Simulation summary

InGaSb2 in R-3m by PET-OMAD-S (machine-learned potential) (remark: without LO-TO splitting) -> highest optical phonon frequency at Γ 121 cm⁻¹
LiBeP in P4/nmm, on the lattice of LiBeAs by HSE06@PBE -> calculated Eg 1.86 eV
PbCaHf2O6 (lead calcium hafnium oxide) in P4/mmm, tetragonal by HSE06@PBE -> calculated Eg 4.42 eV
SrPbNb2O6 (strontium lead niobium oxide) in P4/mmm, tetragonal, +3% isotropic strain within the (001) plane by GGA-PBE -> out-of-plane strain ε⊥ for the (001) orientation -1.788 %